r2SCAN meta-GGA gives Al2Ba2Si3 (space group C2/m, monoclinic) an interband part of Im ε(ω) at a photon energy of 3 eV of 16 and an interband part of Im ε(ω) at a photon energy of 5 eV of 7.5.
r2SCAN+rVV10 gives In7Se10 (space group R32, rhombohedral) a formation energy from the elements of -0.66 eV per atom.
HSE06 hybrid DFT gives BiBaLiS3 (space group Pnma, orthorhombic) a calculated minimum vertical gap between the valence and conduction bands of 2.34 eV, a bandgap calculated with spin–orbit coupling (SOC) of 1.28 eV and a calculated smallest same-k valence-to-conduction gap with SOC of 1.63 eV.
r2SCAN meta-GGA gives α-Ta5Si3 (space group I4/mcm) a formation energy from the elements of -0.62 eV per atom. As measured, Ta5Si3 (I4/mcm) has a formation enthalpy of -76 kcal/mol, or -0.412 eV/atom (298 K).